Calculated properties

compound  symmetry  case  functional  remark  result
monoclinic Hf<sub>2</sub>S<sub>10</sub>SnZr<sub>2</sub>  C2/m  2D sheet, layer number N = 1  DFT-LDA  -  electron affinity 5.71 eV
15R-SZn  R3m  bromine-for-sulfur substitution (site 1 of 5), 1 out of 15  r2SCAN meta-GGA  -  substitution energy 2.51 eV
tetragonal ordered Cd<sub>0.4</sub>Hg<sub>0.4</sub>Zn<sub>0.2</sub>S  I-4m2  -  DFT (PBEsol)  without LO-TO splitting  highest zone-center phonon 291 cm⁻¹
triclinic LiC<sub>2</sub>HO<sub>2</sub>  P-1  (010)-oriented surface, 9.4 Å thick  HSE06@PBE  -  ionization energy 7.25 eV